{"formula": "NbW3Si8", "sg": "Pmmm", "xc": "hybrid DFT (HSE06)", "K_0 [GPa]": 227}
{"formula": "LaTiZnGe2", "sg": "I-4m2", "xc": "DFT-PBEsol", "transverse elastic wave velocity in the polycrystal [km/s]": 2.769, "elastic Debye temperature θ_D [K]": 340.1}
{"formula": "MgCdZn5Se7", "sg": "R3m", "xc": "r2SCAN+D3(BJ)", "hole effective mass (harmonic mean over directions) [m0]": 0.457}
{"formula": "gallium antimonide", "sg": "R-3m", "xc": "DFT-PBEsol", "formation energy per atom [eV atom⁻¹]": -0.05, "measured": "GaSb (F-43m): formation enthalpy = -0.217 eV/atom (298 K)"}
{"formula": "GaBP2", "sg": "R3m", "case": "+3% (0001) biaxial strain, out-of-plane dimension fixed", "xc": "PET-OMAD-S+D3(BJ) (machine-learned potential)", "strain energy [meV per atom]": 21.02, "mean in-plane stress σ_∥ (positive = tensile) [GPa]": 6.888}
{"formula": "Heusler NbCo2Al", "case": "applied [001]–[110] shear of +4.5%", "xc": "r2SCAN+rVV10", "net spin moment [μB/atom]": 0.50, "measured": "unstrained NbCo2Al (Fm-3m): saturation moment per atom = 0.338 μB (at 4.2 or 5 K)"}
{"formula": "Al4NP3", "sg": "Amm2", "xc": "DFT (r2SCAN)", "lattice parameter along the a axis [Å]": 3.669, "cell parameter along the b axis [Å]": 7.378, "cell parameter along the c axis [Å]": 10.37, "theoretical density [g cm⁻³]": 2.543, "average nearest-neighbor distance ⟨d_NN⟩ [Å]": 2.143, "d_min(Al–first shell) [Å]": 1.971}
{"formula": "Zr2TaC2", "sg": "C2/c", "xc": "hybrid DFT (HSE06)", "calculated band gap E_g [eV]": 0.00}
{"formula": "K2Li2ThO4", "sg": "C2/m", "case": "-0.75% isotropic strain within the (001) plane", "xc": "DFT (r2SCAN)", "calculated band gap E_g [eV]": 3.89}
{"formula": "Ce3YO", "sg": "Pm-3m", "case": "P = 0.5 GPa", "xc": "DFT (r2SCAN)", "near-Fermi-level density of states (DOS, window half-width ≈ 0.2 eV) [states/eV per atom]": 1.770}
{"formula": "PdNiO2", "sg": "R-3m", "xc": "LAK", "near-Fermi-level density of states (DOS, window half-width ≈ 0.2 eV) [states/eV per atom]": 0.605, "average band velocity magnitude at E_F [10⁵ m/s]": 2.927}
{"formula": "MgLaNO", "sg": "P4/mmm", "xc": "DFT (LDA)", "remark": "without LO-TO splitting", "top zone-centre optical mode [cm⁻¹]": 501}